Calculated properties

monoclinic Mg6Bi3Sb in #8 by LAK (remark: doubtful: it includes the strain energy of another functional's geometry) => formation energy -0.15 eV/atom